MoSr2O5 [C2, monoclinic]; r2SCAN; energy of formation: -2.81 eV per atom
MnPbLi2Cl6 [P-1, triclinic], parallel spin alignment; HSE06+SOC; net moment: 0.50 μB per atom
B3Al3As2Sb4 [P3m1, trigonal]; PET-OMAD-S (machine-learned potential); volume: 21.3 Å³ per atom
B2 FeCo [Pm-3m, cubic]; LDA; density of states within about 0.2 eV of the Fermi level: 0.998 states/eV per atom; mean Fermi velocity: 3.082 10⁵ m/s; spin polarisation near the Fermi level: -67.49 %; largest spin moment on one atom: 2.615 μB [experiment: ordered moment = 2.9 μB (for Fe)]
Zn6La2Ca [P6/mmm, hexagonal], uniaxial [0001] strain of -0.75%; PBEsol; density of states within about 0.2 eV of the Fermi level: 0.776 states/eV per atom
MoSnS2Se2 [P-3m1, trigonal]; rev-vdW-DF2+SOC; density of states within about 0.2 eV of the Fermi level: 0.286 states/eV per atom
Pt2SnSTe4Se [Cm, monoclinic]; SG4; density of states within about 0.2 eV of the Fermi level: 0.210 states/eV per atom
BaLuMn2O6 [P4/mmm]; PBEsol; elastic constant C12: 127.3 GPa; elastic constant C13: 105.8 GPa; elastic constant C33: 320.2 GPa; elastic constant C44: 97.66 GPa; Poisson's ratio (Hill average): 0.265; longitudinal speed of sound in a polycrystal: 6.323 km/s
AlZr6Mg [Amm2, orthorhombic]; r2SCAN; density: 5.739 g/cm³; mean distance to the nearest neighbour: 3.079 Å; lattice constant a: 8.856 Å; lattice constant b: 6.249 Å; lattice constant c: 18.78 Å
Pb2CGe [R3m, rhombohedral], uniaxial [0001] strain of +1.5%; PBEsol; volume: 24.7 Å³ per atom
chalcopyrite GaAgSe2 [I-42d, tetragonal], under 4 GPa pressure; revPBE0; calculated band gap: 2.30 eV [experiment: GaAgSe2 (chalcopyrite, I-42d) at ambient pressure: band gap = 1.8 eV (298 K, direct)]
FeScLa2O6 [P-6m2, hexagonal]; MS2; volume: 18.0 Å³ per atom
ScGdSi [I4/mmm, tetragonal], (001) biaxial strain, ε_∥ = +4.5%, ε_⊥ = 0; PBEsol; density of states within about 0.2 eV of the Fermi level: 0.979 states/eV per atom; spin polarisation near the Fermi level: 6.11 %; largest spin moment on one atom: 6.972 μB; energy relative to the unstrained cell: 44.14 meV/atom; mean in-plane stress, positive in tension: 6.511 GPa
orpiment (As2S3) [P21/c], -2% biaxial strain in the (010) plane; r2SCAN+D3(BJ); hole mass (harmonic mean over directions): 0.922 m_e; energy relative to the unstrained cell: 5.574 meV/atom; mean in-plane stress, positive in tension: -1.880 GPa
PdNiSi [P4/nmm, tetragonal]; RPA@r2SCAN; energy of formation: -0.40 eV per atom
HgCdSSe [P3m1, trigonal], biaxial ε_∥ = -1.6%, (0001) plane; MACE-MPA-0 (machine-learned potential); lowest optical phonon at the zone centre (negative if imaginary): 30.21 cm⁻¹
Zn2BeMgSe4 [I-42m, tetragonal]; r2SCAN; energy of formation: -1.01 eV per atom
CdHg2Te3 [P-3m1]; HSE06; calculated band gap: 0.00 eV
MnGe3S2Te2 [R-3m, rhombohedral]; revTPSS; net moment: 0.62 μB per atom
TaHf [Pm-3m, cubic]; HSEsol; density of states within about 0.2 eV of the Fermi level: 1.584 states/eV per atom; mean Fermi velocity: 4.791 10⁵ m/s
ZnMnAsO [P4/nmm], spins up-up-down-down; PBEsol; mean distance to the nearest neighbour: 2.249 Å
Mo4WC3 [I4/mcm, tetragonal]; PET-MAD-S 1.6 (machine-learned potential); energy of formation: 0.41 eV per atom
Zn3BeMgSe5 [Imm2, orthorhombic]; HSE06; energy of formation: -0.96 eV per atom
Sn2FeNb6 [P-62m, hexagonal]; HSE06; volume: 17.9 Å³ per atom